{"formula": "ZnRh3", "sg": "Pmmm, No. 47", "xc": "r²SCAN", "unit-cell edge length a [Å]": 2.726, "b lattice parameter [Å]": 3.751, "c lattice constant [Å]": 5.337, "D_calc [g/cm^3]": 11.38, "mean nearest-neighbor separation [Å]": 2.667}